| compound | space group | system | theory | remark | result |
|---|---|---|---|---|---|
| LiICl2 | R-3m | - | hybrid DFT (HSE06) | - | calculated least direct gap 1.85 eV |
| CaLaRuZn4 | P4/nmm, tetragonal | - | r2SCAN+rVV10 | - | density 6.69 g/cm³; energy above competing phases 36 meV/atom; cohesive energy 3.13 eV/atom; states at Fermi level 0.73 per eV per atom |
| antimony selenobromide | P3m1, trigonal | - | the Wannier-Mott model (on r2SCAN's masses and permittivity) | - | radius of the exciton by the Wannier-Mott model 14.8 Å; binding energy of the exciton by the Wannier-Mott model 0.054 eV |
| CsTlBi2S4 | R-3m, rhombohedral | - | hybrid DFT (HSE06) | - | calculated band gap 1.2 eV |
| rubidium tetrahydroborate | F-43m, cubic | - | hybrid DFT (HSE06) | - | calculated least direct gap 7.19 eV |
| W2O3Cl6 | Cmm2, orthorhombic | - | an independent-particle absorption spectrum (r2SCAN+D4, shifted to HSE06's gap) | on HSE06's gap | Abbe number 6.6 |
| SbClF2 | P2_1/m, monoclinic | - | r2SCAN+D3 | - | volume 20 Å³/atom |
| Sc5Mo4Ru6 | I4/mmm, tetragonal | wavelength: 633, thickness: 10 | PBEsol, from the optical spectrum | - | plasma energy of the free electrons 4.85 eV |